Simulation summary

crystal; symmetry; system; theory; remark; result
Li6BP(PO4)2; Pm; -; r2SCAN with independent particles and HSE06's gap, where absorption reaches 1 per μm; -; photon energy at which absorption reaches 1 per μm 1.58 eV
LiBiTe2; Fdd2; -; r2SCAN+rVV10; -; static dielectric constant 75.8
CsTi2SbO6; P21/m; (001) surface; DFT-r2SCAN; -; ionization potential 4.44 eV
Li2MgMo6CN8; R3m; -; isotropic Eliashberg theory in r2SCAN; -; superconducting temperature by isotropic Eliashberg theory 0.0 K
quartz-type AlAsO4; -; -; DFT-HSE06; -; "theoretical least direct gap 6.34 eV; theoretical band gap with spin-orbit coupling 6.28 eV"
CoNiSi4; P4/mmm; -; DFT-PBEsol; -; rise of the highest Raman-active line for 1% of linear compression 22.9 cm⁻¹
NaGaMo3O8; P63mc; -; r2SCAN+U; -; formation energy -1.94 eV/atom
CaCuO2; P4/mmm; -; r2SCAN+U with the gap of HSE06, with independent particles; -; "film's extinction coefficient k at 365 nm 0.70; film's refractive index n at 365 nm 3.24"
ScIr3B4; P63/m; -; DFT-r2SCAN; -; formation energy -0.63 eV/atom
TaPtAl; Cmcm; -; DFT-HSE06; -; theoretical band gap 0.00 eV
CdSc8Hf3Zr4N16; R3m; -; DFT-r2SCAN; -; magnetic moment 0.00 μB/atom
LiTiWO4; P4122; -; r2SCAN+U; -; "theoretical height of the onset of absorption above the band gap 0.02 eV; birefringence at 589 nm 0.136; refractive index at 589 nm 2.67"
LaY2Si6N11; P4bm; -; an optimally tuned hybrid (PBE-based); -; "tuned share of exact exchange at short range 26.1 %; spread of the Wannier function that it's tuned on 1.38 Å²"
Mg2Zr3N5; I4/mmm; -; r2SCAN+rVV10, from the optical spectrum; -; plasma energy of the free electrons 4.37 eV
Hf4NbIrBi2; I4/mcm; -; r2SCAN+rVV10; -; theoretical band gap 0.00 eV
ordered HfTe0.75Se1.25; Pm; temperature: 300, bands: hse06; Boltzmann transport with scattering in proportion to the density of states (r2SCAN's bands fitted to HSE06's, with spin-orbit coupling); -; Seebeck coefficient without doping at 300 K, with scattering in proportion to the density of states 183 μV/K
CaLu3AlSiO9; P21/c; -; DFT-r2SCAN; -; bulk modulus 138 GPa
LiTbMgWN4; Pc; -; DFT-HSE06; 4f levels left out; theoretical band gap 4.13 eV
Ta2Si4O13; P321; -; DFT-r2SCAN; -; bulk modulus 73 GPa
Mg7ZnO8; P4/mmm; -; DFT-r2SCAN; -; formation energy -2.79 eV/atom
GdInWO6; Pna21; -; DFT-r2SCAN; the magnetic order is undecided; magnetic moment 0.00 μB/atom
LiBO2; I-42d; temperature: 300; DFT-r2SCAN; -; "lattice thermal conductivity in its best direction at 300 K by the Boltzmann equation in r2SCAN 37.82 W/(m K); mean lattice thermal conductivity with one isotope of each element at 300 K by the Boltzmann equation in r2SCAN 36.46 W/(m K); share of the heat-carrying phonons' scattering that is by four-phonon collisions at 300 K by the Boltzmann equation in r2SCAN 4.0 %; free path beyond which half of the heat is carried at 300 K by the Boltzmann equation in r2SCAN 72.1 nm; lattice thermal conductivity along a at 300 K by the Boltzmann equation in r2SCAN 33.99 W/(m K); lattice thermal conductivity along b at 300 K by the Boltzmann equation in r2SCAN 33.99 W/(m K)"
MgCd2As2; I41/acd; temperature: 300; Boltzmann equation in r2SCAN+rVV10; -; "mean lattice thermal conductivity at 300 K by the Boltzmann equation in r2SCAN 0.83 W/(m K); lattice thermal conductivity in its worst direction at 300 K by the Boltzmann equation in r2SCAN 0.82 W/(m K); ratio of the best direction's lattice thermal conductivity to the worst's at 300 K by the Boltzmann equation in r2SCAN 1.02; mean width of the phonons, as a share of their frequency, in r2SCAN with dispersion forces at 300 K 5.9 %; share of the lattice thermal conductivity that is tunnelling between modes in r2SCAN with dispersion forces at 300 K 31 %"
La4Ti2W7O27; Cmmm; wavelength: 633, thickness: 10; DFT-r2SCAN; -; "redness a* 35; yellowness b* 42; chroma C* 55; share of sunlight that a flat surface absorbs 46 %; transmittance of daylight through a film 10 nm thick 90 %; width of the hyperbolic range of photon energy 0.00 eV"
SnGe2Te3; P3m1; -; r2SCAN+rVV10; -; bulk modulus 27 GPa
W2IrB6; Cmcm; -; DFT-r2SCAN; -; "shear modulus 252 GPa; Young's modulus 600 GPa"
RuBe3AlB; R3m; -; DFT-HSE06; -; "complexity factor of the electrons in HSE06 3.5; electron mass in HSE06, in the lightest direction 0.26 mₑ; electron mass in HSE06, in the heaviest direction 0.28 mₑ; least vertical distance from the electrons' band to the next, near its edge, in HSE06 2.77 eV; assured complexity factor of the electrons in HSE06 3.5; assured density-of-states mass of the electrons in HSE06 0.63 mₑ"
ScAl7P8(101) surface; P-4m2; -; DFT-r2SCAN; may be polar; surface energy 1.19 J/m2
InTe(20-23) surface; P63/mmc; -; r2SCAN+rVV10; -; surface energy 0.41 J/m2
Fe7GaAl4; P-3m1; -; DFT-r2SCAN; -; "density 6.27 g/cm³; energy above competing phases 48 meV/atom; cohesive energy 4.33 eV/atom; states at Fermi level 0.66 per eV per atom"
Sr2Br3F13; P-1; -; PBE0; -; static dielectric constant 6.3
pyrochlore Ca2Ir2O7; -; -; Meep, on r2SCAN; -; "wire-grid extinction ratio at 248 nm 15.0 dB; wire-grid transmittance at 248 nm 47 %"